Calculated properties

Within r2SCAN, the (11-20) surface of RbScGeCl6 (P312) (10.0 Å film) is found to have a nearest-neighbor distance averaged over all atoms of 2.509 angstrom, a z_max − z_min of the slab's atomic positions of 10.10 angstrom and a minimum atomic pair distance r_min of 2.277 angstrom.
The (101̄1) surface of MgPt₃Ga₃ (#148) (film 11.0 angstroms in thickness) was studied in HSE06, where its electronic DOS in a window of about ±0.2 eV centered on the Fermi energy equals 0.260 states/eV per atom.
Within r2SCAN, a neutral Ti-on-Ru antisite (Ti(Ru)) in TiRuRhZn (#99) (supercell of 32 atoms) is found to have a mean radial shift ⟨Δr⟩ of the defect's first neighbours (negative if inward) of 0.015 angstrom and a largest host-atom relaxation distance of 0.138 angstrom.
In incorporated on the Mn sublattice (In(Mn)) in MnCr₂SnO₆ (#146) (1/4 substitution) was studied in PBEsol (remark: doubtful: the moment doesn't fit the electron count, so bands are partly filled on this k-mesh), where its net spin magnetisation per cell equals 9.854 μ_B and its largest single-site spin moment (m_max) equals 4.073 μ_B.
A neutral Co-on-Hf antisite (Co(Hf)) in Hf₂Co₆B (#123) (supercell of 36 atoms) was studied in PBEsol, where its electronic DOS in a window of about ±0.4 eV centered on the Fermi energy equals 0.891 states/eV per atom, its spin polarization ratio near the Fermi energy equals -45.14 %, its net spin magnetisation per cell equals 15.9 μ_B and its largest single-site spin moment (m_max) equals 2.081 μ_B.
Within HSE06, the (0 1 0) surface of NbW₄Mo (#38) (film 6.3 angstroms in thickness) is found to have a calculated bandgap of 0.00 eV.
NiCuAl (Cmcm) was studied in LDA (remark: doubtful: it includes the strain energy of another functional's geometry), where its formation enthalpy equals -0.43 eV/atom.
Within WC, Cd substituting for Mg (next to 1 Mg, 3 Ru and 12 Zn) in Mg3RuZn8 (P3m1) (1 in 9) (remark: doubtful: it includes the strain energy of another functional's geometry) is found to have a substitutional energy of 0.72 eV.
Within PBEsol, Rb₄KH₅ (#166) is found to have a lowest Γ-point phonon frequency excluding acoustic modes (imaginary reported as negative) of 33.88 cm^-1.
Within r2SCAN, Ni₂Cu₄Al (#160) (remark: doubtful) is found to have a spin polarization ratio near the Fermi energy of -32.05 %.
Pd₅AuBi₂ (#139) was studied in PET-OMAD-S (machine-learned potential), where its atomic volume equals 17.3 Å³/atom.
Within HSE06, Te incorporated on the Se sublattice (Te(Se)) in Ti₃Se (#1) (1/8 substitution) is found to have an electronic DOS in a window of about ±0.4 eV centered on the Fermi energy of 0.516 states/eV per atom.
Y15AuO24 (R-3) was studied in PBEsol, where its largest single-site spin moment (m_max) equals 0.828 μ_B.
The (0 1 0) surface of In₂AlSb₃ (#44) (film 20.3 angstroms in thickness) was studied in r2SCAN, where its CBM depth below vacuum equals 3.84 eV.
The (1 1 0) surface of V₃W (#225) (film 10.6 angstroms in thickness) was studied in WC (remark: doubtful: it includes the strain energy of another functional's geometry), where its specific surface energy equals 2.85 J m⁻².
Within rMS-RPBEl, Ti3MoGa2 (P4/mmm) is found to have an electronic DOS in a window of about ±0.4 eV centered on the Fermi energy of 0.674 states/eV per atom.